compound & space group & case & expt. & functional & result \\
\hline
LaTi7Ta8C16 & P-1 & (01-3) surface & - & r²SCAN & workfunction 3.35 eV \\
MgZnSeS & P3m1 & - & - & r²SCAN & atomic volume 22.8 Å³/atom \\
GdNi2Sn & Fm-3m & (110) surface, slab: large & - & RPBE & ΔE_COOH* (RPBE) -1.74 eV; ΔE_HCOO* (RPBE) -2.74 eV; ΔE_COOH* − ΔE_HCOO* calculated with RPBE 1.004 eV \\
Dy3Ag3Bi4 & I-43d & - & - & r²SCAN & E_form -0.54 eV/atom \\
Ag2NiF4 & P21/c & (100)-oriented surface & - & the study of adsorption in HSE06+D4 (starting from r²SCAN's structures) & H2O adsorption energy (HSE06+D4) -0.70 eV \\
HgCd2S3 & Cc & (010) surface & - & r²SCAN+rVV10 & semi-local DFT electron affinity (EA) 5.23 eV; ionization potential (semilocal DFT) 6.17 eV \\
LaPt2Si2 & P4/nmm & (100) surface & - & r²SCAN & workfunction 3.98 eV \\
AgCdGaTe3 & C2221 & (011)-oriented surface & - & r²SCAN & surface energy σ 0.28 J m⁻² \\
Cd4SiS6 & Cc & - & band gap 2.75 eV (monoclinic) & HSE & calculated band gap 2.55 eV \\
HfTi5N5 & Cm & - & - & r²SCAN & E_form -1.82 eV/atom \\
orthorhombic strontium plumbate & - & (001)-oriented surface & - & r²SCAN & surface energy σ 1.01 J m⁻² \\
CdAl4Sb4S & R3m & - & - & HSE & calculated smallest direct band-gap energy E_g,dir 1.35 eV; calculated electronic band gap E_g with SOC included 1.13 eV \\